Crystal  System  Theory  Remark  Molecular E_ads, negative for exothermic adsorption [eV]
dried non-crystalline SiO₂ featuring exposed, strained Si sites and free OH groups at an areal density of 1.4 nm⁻²  bis(cyclopentadienyl)ruthenium adsorbed, 1.45 nm² surface unit cell  optB88-vdW//r2SCAN+rVV10  not checked against measurements; one patch of a glass that a learned potential made; the slab has a lower form  -0.94
amorphous HfO₂ with 6.7 OH per 100 Å² of surface  HfCl4 adsorbed on a full inhibitor layer of isopropanol (bound by iPrOH + OH* → C3H7O* + H2O; 5.0 per nm²), 1.19 nm² surface unit cell  rev-vdW-DF2//r2SCAN+rVV10  not checked against measurements; one patch of a glass that a learned potential made  -0.40
TiN(111) with θ(O) = 1 at the next N sites and θ(H) = 1/3 on top of the O  H2O adsorbed on a full inhibitor layer of trimethoxy(propyl)silane (bound by Si(nPr)(OMe)3 + H* → SiC5H13O2* + CH4O; 1.8 per nm²), 1.62 nm² surface unit cell  r2SCAN+rVV10  this method missed its lab check on layers' densities and losses  -0.69
clean (0001) surface of ruthenium  H2O adsorbed on a full inhibitor layer of 1,3-dimethylimidazol-2-ylidene (bound by IMe → C5H7N2* + ½ H2; 3.8 per nm²), 1.57 nm² surface unit cell  r2SCAN+rVV10  this method missed its lab check on layers' densities and losses  -0.53